Q: What does PET-OMat-S+D3(BJ) (machine-learned potential) give for Ag2B2S3Se (C2) (C2 order with 54% unlike pairs) (remark: doubtful: a label or description may not fit the structure that was computed)?
A: The energy per atom referenced to the C2-ordered phase with 46% unlike pairs is 0.077 meV per atom.